DFT results

| Formula | Space group | Theory | Remark | Energy of mixing from In3GaTe4 and Al3GaTe4 in the I422 structure [meV/atom] |
|---|---|---|---|---|
| Al2InGaTe4 | I222 | GGA-PBEsol | doubtful: the cell and its end members may not have kept one structure | 55.37 |